1. Pt5 Sn2 (P4/mmm), (001) surface plane: r2SCAN surface formation energy 1.55 J/m^2
2. praseodymium borate (Pnma), (102) surface plane: r2SCAN surface formation energy 0.93 J/m^2
3. Ca6Au5 (Immm), (001) surface: r2SCAN surface formation energy 0.65 J/m^2
4. Si2 Ta3 Ti1 (Cmmm), (100) surface plane: r2SCAN surface formation energy 2.75 J/m^2
5. silica (R-3c), (01-12) surface plane: r2SCAN (remark: may be polar) surface formation energy 1.67 J/m^2; vs experimental value: SiO2 (amorphous): mean surface energy = 0.27 J/m² (surface enthalpy)
6. Al2 Ga1 N3 (P61), (11-21) surface plane: r2SCAN (remark: may be polar) surface formation energy 2.69 J/m^2
7. Si39C41 (I-4m2), (001) surface: r2SCAN (remark: may be polar) surface formation energy 3.88 J/m^2
8. vanadium diselenide (Pnnm), (120) surface plane: r²SCAN+rVV10 surface formation energy 0.72 J/m^2
9. Ga16 In7 La1 N24 (Pm), (10-1) surface plane: r2SCAN surface formation energy 1.55 J/m^2
10. Na1 Ta1 Te2 (P63/mmc), (10-11) surface plane: r2SCAN surface formation energy 0.38 J/m^2
11. Mg4Zn3O7 (C2/m), (401) surface: r2SCAN surface formation energy 0.96 J/m^2
12. B2 C1 Co2 La1 (I4/mmm), (001) surface plane: r²SCAN+rVV10 surface formation energy 1.67 J/m^2